First-principles data

| Crystal | Space group | System | Functional | Remark | Result |
|---|---|---|---|---|---|
| amorphous-phase InGaZnO4 | - | O atom (of a hydroxyl; neighbours Zn at 1.99 Å (which has 5 O), Ga at 2.01 Å (5 O), Zn at 2.25 Å (4 O); H at 0.989 Å; 0.99 Å from the defect) at interstitial H (charge +1; as a hydroxyl; nearest metals Ga at 2.5 Å, Zn at 2.5 Å, Zn at 2.7 Å, Ga at 2.7 Å and Ga at 2.8 Å) | DFT (r2SCAN) | not checked against measurements; a learned potential made the glass; includes a lasting rearrangement of the glass; without the cell's charged background, about 0.2 eV higher per unit of positive charge; with the core hole its sign may differ | initial-state O 1s binding-energy shift (relative to its element's mean in the defect-free film) 0.42 eV; initial-state O 1s binding-energy shift (relative to the same atom without the defect) 0.98 eV |
| alpha-quartz SiO2 | P3221 | C on O's site, charge 0, spin 1, about C1 symmetry, nucleus: O with 2 Si at 1.61 to 1.62 Å, 2.79 Å from the atom with the most spin | DD-PBE0 on HSE06 geometries | - | isotropic ¹⁷O hyperfine coupling a -2.44 MHz; axial ¹⁷O hyperfine coupling b (A∥ = a + 2b) -2.02 MHz; quadrupole coupling eQVzz/h of ¹⁷O -5.26 MHz; net spin on the atom (in its Voronoi cell) 0.025 electrons |
| reaction Ru(acac)2(CO)* → Ru(acac)2* + CO* on Ru(10-11) | - | acac: acetylacetonate | r2SCAN+rVV10//rev-vdW-DF2 | the same calculation in rev-vdW-DF2 missed its lab check; an earlier saddle may be higher; no saddle was found on the path | energy of the proposed path's top above the adsorbed reactant 0.35 eV |
| isolated slab with 8 metal-atom layers built from bulk ferroelectric Pca21 HfO2 in the (001) orientation | - | polar axis ∥ c, H2O adsorbed on both sides (2 per side per 26 Å² cell), the positive side losing 1 H⁺ per cell to the negative side | r2SCAN+rVV10 | not checked against measurements; sensitive to the arrangement of H | vacuum level at the polarization's positive face minus that at its negative face 0.90 eV |